Calculated properties

Formula	Symmetry	Case	Method	Remark	Result
GaAlSe₃(010)	#8	7.6 Å thin film	HSE06@PBE	-	calculated band gap 1.84 eV
Ga₃Al₃P₅As	#1	zinc on the aluminum site (next to 2 As and 2 P), 1 in every 6 substituted	r2SCAN	doubtful: it includes the strain energy of another functional's geometry	substitutional energy 1.43 eV